Computed values

Q: What does r2SCAN give for H_i in LiMnPO4 [#63]?
A: The E_bind (single H interstitial) is -2.24 eV, the lattice volume expansion due to a single hydrogen interstitial is 7.4 Å³ and the total magnetic moment of the cell with one extra H atom relative to the pristine cell is 1 μ_B.

Q: What does r2SCAN give for H_i in AcPt4In [#216]?
A: The E_bind (single H interstitial) is -0.31 eV, the lattice volume expansion due to a single hydrogen interstitial is 5.4 Å³ and the total magnetic moment of the cell with one extra H atom relative to the pristine cell is 0.00 μ_B.